| Crystal | Case | Theory | Remark | Result |
|---|---|---|---|---|
| Si(001)-2×1 surface without adsorbates | band of the Si-H stretch of SiH bonded to three Si (one mode per cell) at the reacting site after the step SiH3CH3(g) → SiH2CH3* + H* (at the two atoms of one dimer (bare Si and bare Si)), 2.4 nm² cell | r2SCAN+rVV10 | not checked against measurements; the product may have lower forms | infrared band strength per cell for out-of-plane polarisation 11 km/mol |
| α-cristobalite SiO2(101) with 4.9 single silanols per nm² | band of the O-H stretch of OH bonded to Hf (the 3rd highest in wavenumber of 3 such; one mode per cell) at the reacting site before the step Hf-O-H* + InMe3 → Hf-O-InMe2* + CH4 (earlier: HfCl4 binds at O-H and loses Cl as HCl, then H2O replaces the grafted group's Cl with OH, releasing HCl (three times)), 1.6 nm² cell | rev-vdW-DF2 | not checked against measurements | infrared band strength per cell for out-of-plane polarisation 18 km/mol |
| a-Al2O3 (7.2 OH/nm²) | band of the bend of OH bonded to three Al (the lower in wavenumber of 2 such; one mode per cell) at the reacting site before the step O-H* + HfCl4 → O-HfCl3* + HCl, 1.1 nm² cell | rev-vdW-DF2 | not checked against measurements; one small patch, and a learned potential made the glass; other bonds also changed, which the equation doesn't show | infrared band strength per cell for out-of-plane polarisation 16 km/mol |
| hydroxylated (-111)-oriented monoclinic HfO2 surface with 2.3 × 10¹⁴ terminal and 2.3 × 10¹⁴ bridging OH per cm² | band of the bend of OH bonded to two Hf (the higher in wavenumber of 2 such; 2 modes per cell) at the reacting site before the step O-H* + MoF6 → O-MoF5* + HF, 1.3 nm² cell | r2SCAN+rVV10 | not checked against measurements; other bonds also changed, which the equation doesn't show | infrared band strength per cell for out-of-plane polarisation 2.3 km/mol |
| a-InGaZnO4 (6.9 OH/nm²) | band of the C-C stretch of CH3 bonded to C (mixed with the rock of CH3 bonded to C; the higher in wavenumber of 2 such; one mode per cell) at the reacting site after the step O-AlMe(OiPr)* + H2O → O-Al(OH)(OiPr)* + CH4 (earlier: AlMe2(OiPr) monomer binds at O-H and loses Me as CH4), 1.2 nm² cell | rev-vdW-DF2 | not checked against measurements; one small patch, and a learned potential made the glass; the product may have lower forms | infrared band strength per cell for out-of-plane polarisation 1.2 km/mol |
| otherwise H-passivated (110) surface of Ge | band of the rock of SiH2 bonded to C and Ge (mixed with the rock of CH3 bonded to Si; one mode per cell) at the reacting site after the step SiH3CH3(g) → SiH2CH3* + H* (at two bonded surface atoms (bare Ge and bare Ge)), 1.4 nm² cell | r2SCAN+rVV10 | not checked against measurements; the product may have lower forms | infrared band strength per cell for out-of-plane polarisation 0.2 km/mol |
| bare Ru(0001) | band of the C-O stretch of CO bonded to Ru (mixed with the C-O stretch of CO bonded to W; one mode per cell) at the reacting site before the step W(CO)5* → W(CO)4* + CO* (earlier: W(CO)6 dissociates at its bond to CO), 1.0 nm² cell | r2SCAN+rVV10 | not checked against measurements | infrared band strength per cell for out-of-plane polarisation 11 km/mol |
| β-Si3N4(0001) with 6.0 NH2 and 6.0 NH per nm² | band of the antisymmetric N-H stretch of NH2 bonded to Hf (the higher in wavenumber of 2 such; one mode per cell) at the reacting site after the step N-H* + N-Hf(NH2)3* → (N)2Hf(NH2)2* + NH3 (earlier: HfCl4 binds at N-H and loses Cl as HCl, then NH3 replaces the grafted group's Cl with NH2, releasing HCl (three times)), 1.5 nm² cell | DFT (PBEsol) | not checked against measurements; the product may have lower forms; rough, from few k-points | infrared intensity per cell, sum of the two in-plane polarizations 0.1 km/mol |
| pristine Ir(111) | band of the symmetric Ru-O stretch of O bonded to Ir and Ru (one mode per cell) at the reacting site after the step RuO4 → RuO3* + O*, 1.0 nm² cell | DFT (PBEsol) | not checked against measurements; the product may have lower forms | infrared band strength per cell for out-of-plane polarisation 1.6 km/mol |
| pristine Cu(110) | band of the antisymmetric deformation of CH3 bonded to N (4 modes per cell) at the reacting site after the step SiMe3(NMe2) → SiMe3* + NMe2*, 1.1 nm² cell | r2SCAN+rVV10 | not checked against measurements; the product may have lower forms | infrared band strength per cell for out-of-plane polarisation 2.3 km/mol |